DFT results

compound & symmetry & case & theory & remark & binding energy E$_{b}$ (positive values indicate an attractive interaction) [eV] \\
\hline
molybdenum & Im-3m & pair of substitutional copper (replacing molybdenum) and interstitial carbon atoms, separated by 2.10 Å, 4 host atoms adjacent to both, 5 Mo around C, 108-site supercell & RPBE on rescaled r2SCAN geometries & not checked against measurements; the interaction reaches far, so further shells and periodic images may matter & -0.111 \\